First-principles data

Crystal; System; Theory; Remark; Result
polycrystalline L12 Al3Sc interconnect line with a 0.5 nm nonconducting liner; aspect ratio 2, 295 K, diffuse walls, grain length = line width; r2SCAN + a Boltzmann-Landauer line model; "not checked against measurements; some of the line model's inputs missed their lab checks; the grain boundaries' resistance may depend on the cell"; "resistance per length, 8 nm wide trench 4210 Ω/μm; resistance per length, 10 nm wide trench 2110 Ω/μm; resistance per length, 15 nm wide trench 630 Ω/μm; resistance per length, 20 nm wide trench 277 Ω/μm; resistance per length, 50 nm wide trench 24.0 Ω/μm"
polycrystalline bcc W interconnect line with a 1 nm nonconducting liner; trench twice as deep as wide, 295 K, diffuse walls, no grain boundaries; PBEsol+SOC + a Boltzmann-Landauer line model; "not checked against measurements; some of the line model's inputs missed their lab checks"; resistance per length, 12 nm wide trench 505 Ω/μm
polycrystalline RhAl line of CsCl type with a 0.5 nm non-conducting liner; aspect ratio 2, 295 K, diffuse walls, grain length = line width; r2SCAN + a Boltzmann-Landauer line model; "not checked against measurements; some of the line model's inputs missed their lab checks; the grain boundaries' resistance may not be converged"; "resistance per length, 8 nm wide trench 7580 Ω/μm; resistance per length, 10 nm wide trench 3720 Ω/μm; resistance per length, 15 nm wide trench 1060 Ω/μm; resistance per length, 20 nm wide trench 448 Ω/μm; resistance per length, 50 nm wide trench 32.2 Ω/μm"
polycrystalline fluorite NiSi2 interconnect line with a 1 nm nonconducting liner; trench twice as deep as wide, 295 K, diffuse walls, no grain boundaries; r2SCAN + a Boltzmann-Landauer line model; "not checked against measurements; some of the line model's inputs missed their lab checks"; resistance per length, 12 nm wide trench 945 Ω/μm
polycrystalline IrAl line of CsCl type with a 1 nm non-conducting liner; trench twice as deep as wide, 295 K, diffuse walls, no grain boundaries; LAK + a Boltzmann-Landauer line model; "not checked against measurements; some of the line model's inputs missed their lab checks"; resistance per length, 12 nm wide trench 1080 Ω/μm
polycrystalline C54 TiSi2 interconnect line with a 1 nm nonconducting liner; trench twice as deep as wide, 295 K, diffuse walls, grain length three times the conductor's width; LAK + a Boltzmann-Landauer line model; "not checked against measurements; some of the line model's inputs missed their lab checks"; resistance per length, 12 nm wide trench 1120 Ω/μm
polycrystalline C11b MoSi2 interconnect line with a 1 nm nonconducting liner; trench twice as deep as wide, 295 K, diffuse walls, no grain boundaries; LAK + a Boltzmann-Landauer line model; "not checked against measurements; some of the line model's inputs missed their lab checks"; resistance per length, 12 nm wide trench 2880 Ω/μm
polycrystalline θ-CuAl2 interconnect line with no liner; aspect ratio 2, 295 K, diffuse walls, grain length = line width; LAK + a Boltzmann-Landauer line model; "not checked against measurements; some of the line model's inputs missed their lab checks; the grain boundaries' resistance may not be converged"; "resistance per length, 8 nm wide trench 1950 Ω/μm; resistance per length, 10 nm wide trench 1050 Ω/μm; resistance per length, 15 nm wide trench 354 Ω/μm; resistance per length, 20 nm wide trench 167 Ω/μm; resistance per length, 50 nm wide trench 17.4 Ω/μm"
polycrystalline RuAl line of CsCl type with a 0.5 nm non-conducting liner; aspect ratio 2, 295 K, diffuse walls, grain length = line width; PBEsol + a Boltzmann-Landauer line model; "not checked against measurements; some of the line model's inputs missed their lab checks; the grain boundaries' resistance may not be converged; a grain boundary is taken without spin, though a magnetic state lies lower; another form of a grain boundary would change it"; "resistance per length, 8 nm wide trench 2980 Ω/μm; resistance per length, 10 nm wide trench 1510 Ω/μm; resistance per length, 15 nm wide trench 468 Ω/μm; resistance per length, 20 nm wide trench 212 Ω/μm; resistance per length, 50 nm wide trench 20.7 Ω/μm"
polycrystalline NiSi line of MnP type with a 1 nm non-conducting liner; trench twice as deep as wide, 295 K, diffuse walls, no grain boundaries; r2SCAN + a Boltzmann-Landauer line model; "not checked against measurements; some of the line model's inputs missed their lab checks"; resistance per length, 12 nm wide trench 783 Ω/μm
polycrystalline C11b WSi2 interconnect line with no liner; aspect ratio 2, 295 K, diffuse walls, grain length = line width; r2SCAN + a Boltzmann-Landauer line model; "not checked against measurements; some of the line model's inputs missed their lab checks; the grain boundaries' resistance may depend on the cell; the grain boundaries' resistance may not be converged; another form of a grain boundary would change it"; "resistance per length, 8 nm wide trench 22500 Ω/μm; resistance per length, 10 nm wide trench 11600 Ω/μm; resistance per length, 15 nm wide trench 3530 Ω/μm; resistance per length, 20 nm wide trench 1520 Ω/μm; resistance per length, 50 nm wide trench 110 Ω/μm"
polycrystalline bcc Mo interconnect line with a 1 nm nonconducting liner; aspect ratio 2, 295 K, diffuse walls, grain length = line width; LAK + a Boltzmann-Landauer line model; "not checked against measurements; some of the line model's inputs missed their lab checks; the grain boundaries' resistance may not be converged"; "resistance per length, 8 nm wide trench 3410 Ω/μm; resistance per length, 10 nm wide trench 1630 Ω/μm; resistance per length, 15 nm wide trench 470 Ω/μm; resistance per length, 20 nm wide trench 208 Ω/μm; resistance per length, 50 nm wide trench 19.8 Ω/μm; resistance per length, 12 nm wide trench 918 Ω/μm"
polycrystalline fluorite CoSi2 interconnect line with a 1 nm nonconducting liner; trench twice as deep as wide, 295 K, diffuse walls, grain length a third of the conductor's width; PBEsol + a Boltzmann-Landauer line model; "not checked against measurements; some of the line model's inputs missed their lab checks; the grain boundaries' resistance may not be converged; a grain boundary is taken without spin, though a magnetic state lies lower; the grain boundaries' resistance may depend on the cell"; resistance per length, 12 nm wide trench 3570 Ω/μm
polycrystalline fcc Rh interconnect line with no liner; aspect ratio 2, 295 K, diffuse walls, grain length = line width; PBEsol + a Boltzmann-Landauer line model; "not checked against measurements; some of the line model's inputs missed their lab checks"; "resistance per length, 8 nm wide trench 961 Ω/μm; resistance per length, 10 nm wide trench 532 Ω/μm; resistance per length, 15 nm wide trench 187 Ω/μm; resistance per length, 20 nm wide trench 91.4 Ω/μm; resistance per length, 50 nm wide trench 10.7 Ω/μm"
polycrystalline fcc Al conductor line with an insulating liner 1 nm thick; trench twice as deep as wide, 295 K, diffuse walls, no grain boundaries; LAK + a Boltzmann-Landauer line model; "not checked against measurements; some of the line model's inputs missed their lab checks"; resistance per length, 12 nm wide trench 259 Ω/μm
a polycrystalline fcc Au interconnect line with a 1 nm nonconducting liner; trench twice as deep as wide, 295 K, diffuse walls, grain length three times the conductor's width; PBEsol + a Boltzmann-Landauer line model; "not checked against measurements; some of the line model's inputs missed their lab checks; the grain boundaries' resistance may not be converged; the grain boundaries' resistance may depend on the cell"; resistance per length, 12 nm wide trench 389 Ω/μm
polycrystalline fcc Ag conductor line with an insulating liner 1 nm thick; trench twice as deep as wide, 295 K, diffuse walls, grain length three times the conductor's width; r2SCAN + a Boltzmann-Landauer line model; "not checked against measurements; some of the line model's inputs missed their lab checks; the grain boundaries' resistance may not be converged; the grain boundaries' resistance may depend on the cell"; resistance per length, 12 nm wide trench 356 Ω/μm
polycrystalline NiAl line of CsCl type with a 0.5 nm non-conducting liner; aspect ratio 2, 295 K, diffuse walls, grain length = line width; r2SCAN + a Boltzmann-Landauer line model; "not checked against measurements; some of the line model's inputs missed their lab checks; the grain boundaries' resistance may not be converged; the grain boundaries' resistance may depend on the cell"; "resistance per length, 8 nm wide trench 2240 Ω/μm; resistance per length, 10 nm wide trench 1150 Ω/μm; resistance per length, 15 nm wide trench 363 Ω/μm; resistance per length, 20 nm wide trench 167 Ω/μm; resistance per length, 50 nm wide trench 16.6 Ω/μm"
polycrystalline fcc Ir interconnect line with no liner; aspect ratio 2, 295 K, diffuse walls, grain length = line width; LAK + a Boltzmann-Landauer line model; "not checked against measurements; some of the line model's inputs missed their lab checks; the functionals differ widely on the bulk resistivity"; "resistance per length, 8 nm wide trench 1380 Ω/μm; resistance per length, 10 nm wide trench 770 Ω/μm; resistance per length, 15 nm wide trench 274 Ω/μm; resistance per length, 20 nm wide trench 135 Ω/μm; resistance per length, 50 nm wide trench 16.2 Ω/μm"